At the PBEsol at r²SCAN's lattice level, In on Zn's site next to Li on Zn's site in zinc-blende ZnSe (F-43m) (charge 0, Cs symmetry) shows an average Li–Se bond length (4 bonds of the defect Li, 64-site supercell, single k-point) of 2.465 Å.

At the HSE06 + transition-state theory with a kT/h prefactor level, an ordinary bond between two Si atoms near the SiO₂/Si(001) boundary in model 2 (1.9 Å into the Si from interface 1, total charge +1, reaction: Si-H-Si → Si-Si + H on a nearby anion) (remark: one path at one site in one model; not checked against measurements) shows a log₁₀ of the forward reaction rate (s⁻¹) including zero-point energy at 125 °C of -4.8 and a log₁₀ of the forward reaction rate (s⁻¹) including zero-point energy at 400 °C of 2.7.

At the rev-vdW-DF2 level, the band of the antisymmetric N-H stretch of weakly hydrogen-bonded NH2 bonded to Hf and Si (one mode per cell) at the reacting site after the step N-H* + HfCl4 → N-HfCl3* + HCl on NH₂/NH-terminated β-Si₃N₄(0001) (6.0 NH₂ nm⁻², 6.0 NH nm⁻²) (slab model with a cell area of 1.5 nm²) (remark: the product may have lower forms) shows an average interatomic distance in the bonds that stretch of 1.023 Å.

At the LAK ΔSCF on r²SCAN geometries level, an Al atom (bonded to 1 F at 1.71 Å and 3 O at 1.75 to 1.79 Å; bonded to the added F; 3.5 Å into the amorphous Al2O3 from the electrode's outer plane) at interstitial F (2.0 Å into the amorphous Al2O3 from the electrode's outer plane) in a stack of amorphous Al2O3 between TaN(001) electrodes with 4.8 more O per nm² (remark: atoms' shifts narrowly missed their lab check; one small model of the interface; the stack has a lower, rebuilt form; the frozen core made Al's shifts 12% off in test molecules) shows an Al 2p core-level shift relative to the same atom in the defect-free structure of 0.52 eV.